tetragonal Th$_{2}$Ni$_{4}$ZnSi$_{3}$ (P$\bar{4}$m2, #115) / r²SCAN / density of states at the Fermi level: 0.65 per eV per atom
YIn (Pnma) / r²SCAN / density of states at the Fermi level: 0.53 per eV per atom
orthorhombic Sc$_{2}$Ni$_{3}$Pt$_{3}$ (Pmmm, #47) / r²SCAN / density of states at the Fermi level: 0.53 per eV per atom
orthorhombic Er$_{2}$Pt (Pnma, #62) / r²SCAN / density of states at the Fermi level: 0.83 per eV per atom
orthorhombic Am$_{4}$O$_{3}$Br$_{4}$ (Pmm2, #25) / r2SCAN+rVV10 / density of states at the Fermi level: 0.63 per eV per atom
AcFeCoB2 (I-4m2) / r²SCAN / density of states at the Fermi level: 0.39 per eV per atom
La4RhSn (P21/m) / r²SCAN / density of states at the Fermi level: 0.69 per eV per atom
orthorhombic VMo$_{3}$Cr$_{4}$ (Pmmm, #47) / r²SCAN / density of states at the Fermi level: 0.40 per eV per atom
orthorhombic ordered Ba$_{0.5}$Sr$_{0.5}$Cu$_{2}$ (Immm, #71) / r²SCAN / density of states at the Fermi level: 0.38 per eV per atom
tetragonal Mg$_{5}$In$_{2}$Ga (I4/mmm, #139) / r²SCAN / density of states at the Fermi level: 0.33 per eV per atom
tetragonal Mn$_{2}$FeSi (I4/mmm, #139) / r²SCAN / density of states at the Fermi level: 0.43 per eV per atom
orthorhombic LaY$_{2}$In (Immm, #71) / r²SCAN / density of states at the Fermi level: 1.13 per eV per atom
orthorhombic LaYAlSi (Amm2, #38) / r²SCAN / density of states at the Fermi level: 0.51 per eV per atom
monoclinic PdGa$_{3}$Sn (P2$_{1}$/m, #11) / r²SCAN / density of states at the Fermi level: 0.31 per eV per atom
orthorhombic Y$_{2}$NiAu (Amm2, #38) / r²SCAN / density of states at the Fermi level: 0.59 per eV per atom
BaYMn2S5 (P4/mmm) / r²SCAN / density of states at the Fermi level: 0.091 per eV per atom
orthorhombic TiNb$_{5}$Rh$_{6}$ (Immm, #71) / r²SCAN / density of states at the Fermi level: 0.69 per eV per atom
orthorhombic BaCa$_{2}$Ag (Immm, #71) / r²SCAN / density of states at the Fermi level: 0.92 per eV per atom
cubic Y$_{5}$Ru$_{3}$Ga$_{2}$ (I2$_{1}$3, #199) / r²SCAN / density of states at the Fermi level: 0.57 per eV per atom
orthorhombic Zn$_{2}$SiAs$_{3}$ (Imm2, #44) / r²SCAN / density of states at the Fermi level: 0.19 per eV per atom
cubic SrW$_{4}$O$_{12}$ (Im$\bar{3}$m, #229) / r2SCAN+U / density of states at the Fermi level: 0.17 per eV per atom
FeAgZn4 (P4/mmm) / r²SCAN / density of states at the Fermi level: 0.29 per eV per atom
tetragonal Ca$_{3}$PuTe$_{4}$ (P4/mmm, #123) / r2SCAN+rVV10 / density of states at the Fermi level: 0.20 per eV per atom
Ca6IrAg5 (Cmmm) / r²SCAN / density of states at the Fermi level: 0.60 per eV per atom
NiPtCu (I4mm) / r²SCAN / density of states at the Fermi level: 0.93 per eV per atom
tetragonal Ca$_{2}$CoPt$_{3}$Si$_{4}$ (P$\bar{4}$m2, #115) / r²SCAN / density of states at the Fermi level: 0.39 per eV per atom
tetragonal Hf$_{4}$Ni$_{3}$Al$_{16}$ (P4/mmm, #123) / r²SCAN / density of states at the Fermi level: 0.39 per eV per atom
orthorhombic TaRu$_{5}$ (Cmmm, #65) / r²SCAN / density of states at the Fermi level: 0.92 per eV per atom
tetragonal Sr$_{2}$Zn$_{3}$InGa$_{4}$ (P$\bar{4}$m2, #115) / r²SCAN / density of states at the Fermi level: 0.29 per eV per atom
monoclinic Pd$_{8}$Ga$_{2}$Sb (C2/m, #12) / r²SCAN / density of states at the Fermi level: 0.38 per eV per atom
Ta3RuRh2 (P4/mmm) / r²SCAN / density of states at the Fermi level: 0.91 per eV per atom
Ti3NbZn2 (P4/mmm) / r²SCAN / density of states at the Fermi level: 0.63 per eV per atom